DFT results

TaW$_{2}$SnS$_{8}$ (P3m1)
functional: r²SCAN+rVV10
D(E) averaged from about 0.4 eV below to about 0.4 eV above E$_{F}$: 0.204 states/eV per atom

Co$_{6}$GaAl$_{5}$ (Cmmm), (001) in-plane biaxial strain of +0.5%
functional: DFT-HSE06
D(E) averaged from about 0.4 eV below to about 0.4 eV above E$_{F}$: 0.266 states/eV per atom
total energy per atom referenced to zero strain: 0.695 meV per atom
mean biaxial stress (tension positive): 2.027 GPa

Ru$_{11}$Si$_{5}$ (Pm$\bar{3}$m)
functional: r²SCAN+rVV10
D(E) averaged from about 0.4 eV below to about 0.4 eV above E$_{F}$: 0.737 states/eV per atom
spin polarization near the Fermi level: -20.30 %
maximum local spin moment: 1.076 Bohr magnetons

MgScTi$_{4}$Ni$_{6}$ (I4/mmm), uniaxially strained by -2.4% along [110], zero transverse strain
functional: DFT-PBEsol
D(E) averaged from about 0.4 eV below to about 0.4 eV above E$_{F}$: 1.044 states/eV per atom
total energy per atom referenced to zero strain: 5.025 meV per atom
σ$_{uniaxial}$ (tensile > 0): -4.284 GPa

TiVPb2S8 (P-3m1), on the lattice of TiVSn2S8
functional: DFT (LDA)
D(E) averaged from about 0.4 eV below to about 0.4 eV above E$_{F}$: 0.418 states/eV per atom
spin polarization near the Fermi level: 35.27 %
maximum local spin moment: 1.018 Bohr magnetons

CrPt5 (Pm), on the lattice of CrAu5
functional: DFT-r2SCAN
D(E) averaged from about 0.4 eV below to about 0.4 eV above E$_{F}$: 1.233 states/eV per atom
maximum local spin moment: 3.358 Bohr magnetons

TiCo$_{2}$Al (P4/mmm), in the unit cell of MnCo$_{2}$Al
functional: OFR2
D(E) averaged from about 0.4 eV below to about 0.4 eV above E$_{F}$: 0.769 states/eV per atom

TaPtSi (Pnma), (001) in-plane biaxial strain of -0.75%
functional: DFT-r2SCAN
D(E) averaged from about 0.4 eV below to about 0.4 eV above E$_{F}$: 0.481 states/eV per atom
total energy per atom referenced to zero strain: 1.813 meV per atom
mean biaxial stress (tension positive): -2.644 GPa